DFT results

rev-vdW-DF2 gives the reaction CH3C(CH2)C(CH2)(CH3)O* → CH3C(CH)C(CH2)(CH3)O* + H* on Ru(0001) a r(C···H) of the scissile bond in the transition structure of 1.62 Å, a magnitude of the TS imaginary frequency with the slab atoms held fixed of 826 1/cm, a q_Bader(ads) at the TS of -0.97 e and a ZPVE correction to the forward barrier height of -0.15 eV.